Computed values

AlVO3 (R3c) by PBE (remark: doubtful: it includes the strain energy of another functional's geometry) => formation enthalpy -2.53 eV atom⁻¹
rhombohedral Ga2Se2Te (R3m, #160) by r2SCAN+D3(BJ) (remark: doubtful: it includes the strain energy of another functional's geometry) => formation enthalpy -0.40 eV atom⁻¹
hexagonal WPF (P-6m2, #187) by PBE+D3(BJ) => formation enthalpy -0.37 eV atom⁻¹
rhombohedral BaPbF4 (R-3m, #166) by SevenNet-l3i5 (machine-learned potential) => formation enthalpy -3.17 eV atom⁻¹
trigonal LuTiSeO6 (P312, #149) by PBEsol => formation enthalpy -2.32 eV atom⁻¹
trigonal ordered W0.5Mo0.5Se1.5Te0.5 (P3m1, #156) by r2SCAN+rVV10 (remark: doubtful: it includes the strain energy of another functional's geometry) => formation enthalpy -0.53 eV atom⁻¹
hexagonal HfN (P63/mmc, #194), initially P63/mmc by RPBE (remark: doubtful: it includes the strain energy of another functional's geometry) => formation enthalpy -1.72 eV atom⁻¹; vs experiment: HfN (Fm-3m): formation enthalpy = -369.2 kJ/mol (298.15 K)
hexagonal PbZrSe3 (P63/mmc, #194) by r2SCAN => formation enthalpy -0.92 eV atom⁻¹
MnFe2PdB2 (Cmm2) by SevenNet-l3i5 (machine-learned potential) => formation enthalpy -0.24 eV atom⁻¹
Sn2C3 (R3m) by PET-MAD-S 1.6 (machine-learned potential) (remark: doubtful: it includes the strain energy of another functional's geometry) => formation enthalpy 1.26 eV atom⁻¹
tetragonal Rb4SrSe2F2 (P4/mmm, #123) by PBE+D3(BJ) => formation enthalpy -1.62 eV atom⁻¹
Bi5SbSe6 (P3m1) by PET-OMAD-S (machine-learned potential) (remark: doubtful: it includes the strain energy of another functional's geometry) => formation enthalpy -0.29 eV atom⁻¹